Computed values

formula & case & functional & remark & minimum segregation energy over all sites, relative to an interstitial site in bulk Ru (negative if bound) [eV] \\
\hline
O impurity at the (10$\bar{1}$2) symmetric tilt boundary with [1$\bar{2}$10] tilt axis in hexagonal close-packed Ru & one solute per 0.69 nm² of boundary area & r2SCAN meta-GGA & this method missed its lab check & -1.27 \\
H at the coincidence interface of Ru(0001) with N-terminated WC-type TaN(0001) & one solute atom per 1.01 nm², matched at 16:13 surface cells, rotated by 13.9°, TaN strained by 2.2% and 2.2% & RPBE & not checked against measurements; an idealized interface, with no sites tried inside the TaN & 0.03 \\